(11-20) CaO surface in P63/mmc, film 9.9 angstroms in thickness; rigid-ion Morse (force field); surface energy γ: 0.76 J/m2; vs measured: CaO (Fm-3m): mean surface energy 1.31 J/m² (296 K, total surface energy, heat of solution)